Formula	System	Functional	Remark	Result
V_Si near the interface of SiO2 on the 4H polytype of SiC, (1-100) face	4H-SiC side of interface 2, 0.2 Å deep, C_3O_1 site	TASK	one site in one model; the defect moves or rebonds away from this site; the same calculation in HSE06 missed its lab check	Et − Ev (+2/+1), 4H-SiC 0.84 eV; Et − Ev (+1/0), 4H-SiC 1.39 eV; Et − Ev (0/-2), 4H-SiC 1.39 eV
V_Si near the interface of Al2O3 on the 4H polytype of SiC, (0001) face	SiC side of interface 2 between C-face 4H-SiC(000-1) and Al2O3, depth 4.0 Å, site with bonds to 4 C	HISS	one site in one model; a metastable level in HSE06; the defect moves or rebonds away from this site; includes a wider rearrangement of the stack; involves a charge that breaks a bond of the interface's own; the same calculation in HSE06 missed its lab check	Et − Ev (+1/0), 4H-SiC 1.87 eV